Simulation summary

formula	case	functional	remark	adsorption energy before reaction (negative if bound) [eV]	reaction energy (from the separated reactants to the separated products) [eV]	reaction energy (from the separated reactants to the separated products, at the best site found) [eV]	reaction energy (from the separated reactants to the adsorbed products, before desorption) [eV]	desorption energy of the gaseous product [eV]
bare α-quartz SiO2(0001) reconstructed into surface Si–O–Si bridges	etch step (*O)SiF3 + HCl(g) → *OH + SiClF3(g) (HCl breaking the last Si-O back bond; once the site has reacted with 3 HF), cell area 1.44 nm²	r2SCAN+rVV10	not checked against measurements	-0.23	0.34	0.27	0.00	0.35